Simulation summary

* vacuum-separated Hf0.5Zr0.5O2 (110) slab containing 3 cation planes and constructed from the nonpolar orthorhombic structure (space group Pbcn), indexed on a 5.0 × 5.7 × 5.2 Å cell, Hf and Zr in alternate planes, bare: PBEsol on r²SCAN+rVV10 geometries (remark: not checked against measurements) surface energy (mean of both faces) 1.39 J/m2, excess energy over the monoclinic bulk crystal (space group P21/c) 716.1 meV per cation, ΔE_bulk of the parent phase relative to the m-phase (P21/c) 146.6 meV per cation, magnitude of the vacuum-level step across the film 0.00 eV